Computed values

reaction Ru(Me-amd)2(CO)2* → Ru(Me-amd)2(CO)* + CO* on Ru(10-15) precovered with 11.8 H per nm², 1.69 nm² cell, Me-amd: N,N'-dimethylacetamidinate by RPBE//rev-vdW-DF2 (remark: an adsorbed state may be short-lived; DFT didn't follow the whole path) → barrier height from the adsorbed reactant to the transition state 0.42 eV
the reaction CH3OH* → CH3O* + H* on Rh(211) precovered with 1.7 hfac per nm², 1.78 nm² cell, hfac: hexafluoroacetylacetonate by RPBE//rev-vdW-DF2 (remark: the layer has a lower arrangement that the search missed; the search may have missed a lower arrangement of the layer) → barrier height from the adsorbed reactant to the transition state 1.03 eV, activation energy of the reverse reaction from the separately adsorbed products 1.19 eV
loss of one H atom from adsorbed Mo(CH$_2$CHCHCH$_2$)$_3$ to the Mo(110) surface, leaving Mo(CH$_2$CHCHCH$_2$)$_2$(CH$_2$CHCHCH)* and H*, at an oxygen precoverage of 11.4 atoms per nm², 1.75 nm² of surface per periodic cell by r2SCAN+rVV10//rev-vdW-DF2 (remark: the same calculation in rev-vdW-DF2 missed its lab check on clean surfaces' barriers; the layer has a lower arrangement that the search missed; a lower path may have been missed) → barrier height from the adsorbed reactant to the transition state 0.71 eV
*CHC(O)CC(O)O → *CHC(O)CCO + *O over Ir(100) by rev-vdW-DF2 (remark: this method missed its lab check) → barrier height from the adsorbed reactant to the transition state 0.61 eV